Crystal	Space group	Functional	Compound E_f per Ca atom (RPA) [eV]
Ca5Al2	R-3m	derived from the RPA on formation and cohesion (on r2SCAN's orbitals)	-0.21